Calculated properties

We ran r²SCAN on HfZrAg2 [P4mm] and found that its bulk resistivity × MFP, basal plane is 12.45 10⁻¹⁶ Ω m² and its ρ0 × λ (∥ c) is 17.28 10⁻¹⁶ Ω m².